First-principles data

interstitial hydrogen near the interface between amorphous HfO2 and monolayer WSe2, monolayer WSe2, 0.4 Å from interface 2, O CN = 1 at q = +1, Hf CN = 2 at q = -1; TASK (remark: one site in one model; one charge is only metastable; its depth differs with its charge; the same calculation in HSE06 missed its lab check); energy separation from the monolayer WSe2 VBM up to the (+1/-1) transition level 1.77 eV
O vacancy near the interface of amorphous Al2O3 on monolayer WSe2, at a depth of 2.1 Å in amorphous Al2O3 from interface 1, 3-fold coordinated by Al; HSE06+D3(BJ) (remark: one site in one model; not converged with the cell's size; a lower structure may be missing; this method missed its lab check); energy separation from the monolayer WSe2 VBM up to the (+2/0) transition level 1.68 eV; (+2/0) defect level below EC of 1L WSe2 0.07 eV; thermodynamic transition level ε(+2/0) relative to the valence band maximum of amorphous Al2O3 4.06 eV; (+2/0) charge transition level below the CBM of amorphous Al2O3 1.38 eV